According to r²SCAN+rVV10, monoclinic CoIrCu4In6 [C2/m] (remark: doubtful: the cell and its end members may not have kept one structure) has a mixing enthalpy with respect to P-3m1 CoCu2In3 and P-3m1 IrCu2In3 of 0.448 meV/atom.